Simulation summary

GaN(0001), with three F for every four top Ga atoms, reaction Ga(CH3)2* + F* + CH4(g) → Ga(CH3)3* + HF(g) at a top Ga atom (originally bonded to 3 N and 3 F), periodic surface cell, 1.40 nm² in area
functional: RPBE//r2SCAN+rVV10
remark: not checked against measurements; a state may be metastable; the polar slab has an unscreened field
ligand uptake energy (negative = exothermic): 1.84 eV

amorphous-phase InGaZnO4, In atom (bonded to 5 O and 1 H; to 5 O without the defect; 2.02 Å from the defect) at interstitial H (charge -1; as H on metal; nearest metals In at 1.8 Å, In at 2.0 Å, Ga at 3.0 Å, Ga at 3.0 Å and In at 3.1 Å)
functional: r2SCAN
remark: such values missed their lab check, which had only other elements; a learned potential made the glass; usually not the lowest form at this charge; includes a lasting rearrangement of the glass
QCC C_Q for In-115: -194 MHz
electric field gradient asymmetry parameter: 0.88

gas-phase dissociation SnMe3(OMe) → SnMe3 + OCH3
functional: ωB97M-V//ωB97X-D3(BJ)
remark: not checked against measurements
bond dissociation energy (BDE) at 0 K: 3.47 eV

zinc-blende SiGe, Si vacancy paired with Sn at the Ge position, an ordered alloy, charge -2, atom: Sn with 3 Si at 2.74 Å and 3 Ge at 2.92 to 2.93 Å, part of the defect
functional: HSE06 ΔSCF on r2SCAN geometries
remark: such values missed their lab check, which had only other elements; the reference defect: metastable, as the same atoms form a lower defect; one k-point can split like atoms by about 0.3 eV
Sn 3d core-level shift with respect to Sn_Ge in the 0 charge state: -0.29 eV

the reaction SiF3N(CH3)2* → SiF2N(CH3)2* + F* on Si-terminated hexagonal MoSi2(10-11)
functional: harmonic transition-state theory on r2SCAN+rVV10//rev-vdW-DF2
remark: the same calculation in rev-vdW-DF2 missed its lab check on barriers
log10 of the rate constant of the forward reaction in s⁻¹ at 200 °C: 0.2
log10 of the rate constant of the forward reaction in s⁻¹ at 300 °C: 2.0
log10 of the rate constant of the forward reaction in s⁻¹ at 400 °C: 3.3
log10 kb (s⁻¹ per site, unit coverages) at 300 °C: -2.6
common logarithm of the reaction probability per molecule striking the surface from the gas at 300 °C: -10.6

reaction Ti(N(CH3)2)Cl* → TiCl* + N(CH3)2* on Al-terminated γ-TiAl(110)
functional: harmonic transition-state theory on RPBE//rev-vdW-DF2
remark: may include the slab's own magnetism
log10 of the rate constant of the forward reaction in s⁻¹ at 200 °C: 0.0
log10 of the rate constant of the forward reaction in s⁻¹ at 300 °C: 2.1
log10 of the rate constant of the forward reaction in s⁻¹ at 400 °C: 3.6
log10 kb (s⁻¹ per site, unit coverages) at 300 °C: 7.8

(101) surface of α-cristobalite SiO2 with a single-silanol density of 4.9 nm⁻², C atom (in C2H6NSi; bonded to 2 H, N and Si) of the adsorbed product of the step O-SiH(NMe2)2* → O-SiH(NMeCH2)* + HNMe2 (earlier: SiH(NMe2)3 binds at O-H and loses NMe2 as HNMe2), coverage 0.61 × 10¹⁴ cm⁻²
functional: PBEsol ΔSCF on r2SCAN+rVV10 geometries
remark: its lab check passed, but had no case like this; the product may have lower forms
C 1s core-electron binding energy (CEBE) from the adsorbate-free substrate's vacuum level on a scale anchored to one measured line: 290.76 eV

amorphous indium gallium zinc oxide with an atomic ratio of In:Ga:Zn = 2:1:2, O atom (bonded to 2 In and 1 Ga; to 3 In and 1 Ga without the defect; 2.14 Å from the defect) at an O vacancy (charge +2; the missing O was bonded to 1 Ga and 3 Zn; nearest metals Ga at 2.1 Å, Zn at 2.2 Å, Zn at 2.3 Å, Zn at 2.7 Å and Zn at 3.2 Å)
functional: LAK on r2SCAN geometries
remark: such values missed their lab check; a learned potential made the glass; includes a lasting rearrangement of the glass; the sign means little, as η is near 1
C_Q(¹⁷O): -4.28 MHz

electron-impact fragmentation of CHFBr gas into the cation CFBr⁺ and the atomic anion H⁻
functional: B2GP-PLYP-D3(BJ)//ωB97X-D3(BJ)
remark: not checked against measurements
thermochemical threshold Eth(0 K): 12.49 eV

GaAs(110) passivated with one OH group on every outermost Ga and one H atom on every outermost As, band of the bend of OH bonded to Ga (6 modes per cell), computational cell 1.4 nm² in area
functional: PBEsol
mean harmonic wavenumber weighted by IR intensity: 846 cm-1

rhombohedral LaAlO3, H interstitial paired with the H interstitial, energetically preferred configuration in each charge state
functional: r2SCAN
remark: rough, as the host's stress is far from linear; not checked against measurements
defect relaxation volume in charge state +2 at EF = E_VBM: 8.2 Å3
relaxation volume in charge state +2 with the Fermi level at the conduction band minimum: 6.3 Å3
biaxial strain coefficient of the formation energy ((001) plane, tensile strain positive) in charge state +2, Fermi energy at the valence-band maximum: -167 meV/%
strain sensitivity of the defect formation energy under [100] uniaxial tensile stress, signed minimum over orientations (q = +2, Fermi level at VBM): -100 meV/%
formation energy change per unit tensile strain under [100] uniaxial stress, highest value over orientations, q = +2, EF at the valence band maximum: 68 meV/%

SiH3 adsorbed on bare Cu(111), coverage 1.14 per nm², intact
functional: vdW-DF2
remark: the same calculation in r2SCAN+rVV10 missed its lab check
E_ads (negative for stable adsorption): -1.58 eV

LiPd in P-6m2
functional: r2SCAN+SOC
remark: not checked against measurements
(ρ₀λ)_a, constant mean free path: 8.99 ×10⁻¹⁶ Ω m²
resistivity–mean free path product for transport along c, constant-λ approximation: 35.0 ×10⁻¹⁶ Ω m²
ρλ averaged over directions at constant λ: 12.0 ×10⁻¹⁶ Ω m²

gas-phase dissociation AsH(CF3)⁺ (rearranged) → As(CF3)⁺ (rearranged) + H
functional: ωB97M-V//ωB97X-D3(BJ)
remark: not checked against measurements
E_diss at 0 K: 2.73 eV

amorphous Si2N2O with 1.7 NH2, 3.4 OH and 3.4 NH per nm², recoil ejection of OH from the surface, OH recoiling as a unit along the outward normal, bound to the surface by 1 O–Si bond, its O initially 1.02 Å below the uppermost atom, 1.18 nm² supercell at 0 K
functional: r2SCAN molecular dynamics
remark: not checked against measurements; a learned potential made the glass
residual outward E_trans of escaped OH (est., E_recoil = 7.624 eV): 0.30 eV
residual outward E_trans of escaped OH (est., E_recoil = 8.7 eV): 1.60 eV

gaseous SiF2(NHMe), name: difluoro(methylamido)silicon
functional: PBE0-D3(BJ)//ωB97X-D3(BJ)
remark: not checked against measurements
vertical ionization energy: 8.59 eV
IP_ad: 7.38 eV
EA_vert: 0.75 eV
adiabatic electron affinity (EA_a): 1.58 eV
negative-ion vertical detachment energy: 2.42 eV

bare, unpassivated (110) RuAl, N atom (bonded to 2 H and N, and to Ru of the surface; one of 2 alike) of intact adsorbed N2H4, coverage 1.00 × 10¹⁴ cm⁻²
functional: r2SCAN+rVV10
N–H bond length: 1.02 Å
N–N bond length: 1.48 Å
N(adsorbate)-Ru(surface) bond distance: 2.21 Å
vertical offset Δz from the highest non-H atom of the pre-adsorption surface: 2.2 Å

gas-phase dissociative electron attachment e⁻ + GePhCl3 → GePhCl2 + Cl⁻
functional: ωB97M-V//ωB97X-D3(BJ)
remark: not checked against measurements
thermochemical threshold Eth(0 K): 0.39 eV

slab model of the tetragonal HfO2 (100) surface (P42/nmc, free-standing, 8 cation layers), 3 O removed from each face of the 37 Å² slab cell with 2 F added for each one, indexed using cell edges of 3.6, 3.6 and 5.2 Å
functional: PBEsol on r2SCAN+rVV10 geometries
remark: not checked against measurements
energy of the uncleaved crystal above the bulk monoclinic phase (space group P21/c): 134.8 meV per cation

Mo(110) with one threefold-site O atom per two top-layer Mo atoms (2×1 periodicity), surface Mo atom (bonded to O and 10 Mo, and to O of the adsorbate; 1.1 Å below the adsorbate-free surface's top heavy atom) beside intact adsorbed Mo(CO)6, coverage 0.89 × 10¹⁴ cm⁻²
functional: RPBE ΔSCF on r2SCAN+rVV10 geometries
remark: its lab check passed, but had no case like this; at best metastable, as a reacted form is lower
Fermi-referenced Mo 3d5/2 XPS binding energy calibrated to a single measured peak: 228.05 eV
ΔEB(Mo 3d5/2) relative to the substrate line: 0.15 eV

GaEt3 adsorbed on amorphous Al2O3 with 7.2 OH per nm², molecular adsorption, coverage 0.90 nm⁻²
functional: r2SCAN+rVV10
remark: one small patch, and a learned potential made the glass; the surface is metastable, as it has a lower form
net Bader charge of the adsorbate: -0.04 e
change in vacuum level on adsorption: 0.34 eV

gaseous MoF(OH)⁻, sextet, anion of: fluoro(hydroxo)molybdenum
functional: B2GP-PLYP-D3(BJ)//ωB97X-D3(BJ)
remark: the doublet is spin-contaminated, so the true gap may differ much; a ground state's spin is unsure
electronic spin-splitting energy, E(S = 1/2) − E(S = 5/2): 0.49 eV

polar orthorhombic (Pca21) HfO2 with Si on 9.38% of the cation sites, stress-free, one quasi-random Hf29Si3O64 cell
functional: LDA
remark: not checked against measurements; the polar phase is strongly distorted
lattice parameter a: 5.216 Å
unit-cell dimension along the b axis: 4.920 Å
cell length c: 4.965 Å

the gas-phase ion-pair formation e⁻ + Mo(CO)5(CNMe) → Mo(CO)4(CNMe)⁻ + CO⁺ + e⁻, CNMe: methyl isocyanide
functional: ωB97M-V//ωB97X-D3(BJ)
remark: not checked against measurements
thermochemical threshold Eth(0 K): 14.51 eV

2H-WSe2, Na at the W position
functional: DD-RSH-CAM
no-phonon line energy for hole trapping by the defect in charge state -2: 0.92 eV
relaxation energy E_rel (hole capture, initial charge -2): 0.07 eV
free-to-bound emission peak (radiative hole capture, initial q = -2): 0.85 eV
emission FWHM at room temperature for hole capture in charge state -2: 0.14 eV

reaction Ti(CH3CH(CH3)O)4(NH2)* → Ti(CH3CH(CH3)O)4* + NH2* on N/Ti-terminated TiN(100)
functional: optB88-vdW//rev-vdW-DF2
remark: the same calculation in rev-vdW-DF2 missed its lab check
Ea from the adsorbed reactant: 1.01 eV

anatase TiO2, Cu at the Ti position, charge +2, spin 5/2, about Cs symmetry, nucleus: O with 3 Ti at 1.91 to 2.03 Å, 3.88 Å from the atom with the most spin, mean of 2 alike
functional: r2SCAN on HSE06 geometries
remark: a lower, rearranged state exists
quadrupolar coupling constant χ of oxygen-17: 1.26 MHz
Voronoi atomic spin population ρ: 0.064 electrons

perovskite SrTiO3 with 1 La for Sr and 1 Al for Ti in 4 formula units, lowest arrangement found, (001) film at -2% biaxial strain, space group P2, pseudocubic axes a ≤ b
functional: PBEsol on r2SCAN+rVV10 geometries
remark: not checked against measurements; for one orientation of the dopants
mean Sr Born charge Z* parallel to a: 2.57 e
average Born effective charge of Sr along the b axis: 2.50 e
mean Sr Born charge Z* parallel to the c axis: 2.67 e
mean La Born charge Z* parallel to a: 4.09 e
average Born effective charge of La along the b axis: 4.39 e
mean La Born charge Z* parallel to the c axis: 4.38 e

one As atom filling a monovacancy 2.4 Å beneath the Al(111) surface
functional: r2SCAN+rVV10 on rescaled rev-vdW-DF2 geometries
remark: the same calculation in rev-vdW-DF2 missed its lab check on pure metals
formation energy of substitutional As at the Al site relative to AsH3(g) − 3/2 H2(g) and Al(s): -0.07 eV
E_segr from a like site at 4.7 Å depth to this site (negative if exothermic): -0.08 eV

amorphous InGaO_x (In/Ga = 1/5), O atom (bonded to 3 Ga; 3.43 Å from the defect) at interstitial H (charge -1; as H on metal; nearest metals Ga at 1.6 Å, Ga at 2.6 Å, Ga at 3.1 Å, Ga at 3.2 Å and Ga at 3.3 Å)
functional: r2SCAN
remark: not checked against measurements; a learned potential made the glass; usually not the lowest form at this charge; without the cell's charged background, about 0.2 eV higher per unit of positive charge; with the core hole its sign may differ
O 1s XPS binding energy shift (initial-state approximation) referenced to the mean of all O sites in the defect-free film: -0.84 eV
O 1s binding energy shift in the initial-state approximation, relative to the same atom without the defect: -0.49 eV

MoI2(a) → MoI(a) + I(a) on the Si-terminated (110) face of Mo3Si
functional: r2SCAN+rVV10//rev-vdW-DF2
remark: this method puts whole depositions too far uphill
ΔE_rxn (species adsorbed separately): 0.50 eV

cleavage of the W–O bond by H2SO4 in water for the WO2(OH)-OWO2OH cluster model of WO3, 3 more waters included explicitly, 1 mol dm⁻³ etchant with its components already associated, metal first takes up the new ligand
functional: ωB97M-V/SMD//B3LYP-D4
remark: this method missed its lab check; includes the metal's uptake of water; the metal may hold too few waters; forms with a further bridge, which can be much lower, were left out
G(product complex) − G(separated reactants) at 25 °C: 11.2 kJ/mol